According to r2SCAN and r2SCAN+rVV10, ordered Mg0.8Cd0.2Te (space group P3m1, no. 156) (remark: signs depend on the cell's orientation) has an electronic contribution to the electro-optic coefficient r33 of 2.02 pm/V, an electronic contribution to the electro-optic coefficient r13 of -1.05 pm/V, an electronic contribution to the electro-optic coefficient r51 of -1.05 pm/V and an electronic contribution to the electro-optic coefficient r22 of 0.80 pm/V.
At the r2SCAN and r2SCAN+rVV10 level, GeP2Se6 (space group R3) (remark: signs depend on the cell's orientation) shows an electronic contribution to the electro-optic coefficient r33 of 3.18 pm/V, an electronic contribution to the electro-optic coefficient r11 of -0.51 pm/V, an electronic contribution to the electro-optic coefficient r22 of -0.24 pm/V, an electronic contribution to the electro-optic coefficient r13 of -0.15 pm/V, an electronic contribution to the electro-optic coefficient r51 of -0.24 pm/V and an electronic contribution to the electro-optic coefficient r41 of 0.00 pm/V.
According to r2SCAN and r2SCAN+rVV10, AlGaMgSeTe3 (space group P1, no. 1) (remark: signs depend on the cell's orientation) has an electronic contribution to the electro-optic coefficient r52 of -3.62 pm/V, an electronic contribution to the electro-optic coefficient r41 of -3.66 pm/V, an electronic contribution to the electro-optic coefficient r63 of -3.80 pm/V, an electronic contribution to the electro-optic coefficient r13 of 0.70 pm/V, an electronic contribution to the electro-optic coefficient r51 of 0.69 pm/V and an electronic contribution to the electro-optic coefficient r53 of -0.70 pm/V.
According to r2SCAN and r2SCAN+rVV10, AlBi3S6 (space group Cmc21, no. 36) (remark: signs depend on the cell's orientation) has an electronic contribution to the electro-optic coefficient r42 of -1.01 pm/V, an electronic contribution to the electro-optic coefficient r23 of -1.02 pm/V, an electronic contribution to the electro-optic coefficient r33 of 1.24 pm/V, an electronic contribution to the electro-optic coefficient r51 of -0.84 pm/V and an electronic contribution to the electro-optic coefficient r13 of -0.80 pm/V.